Calculated properties

## ScMgTi (P4/nmm)
r2SCAN results
largest sphere-integrated spin magnetic moment: 0.92 μB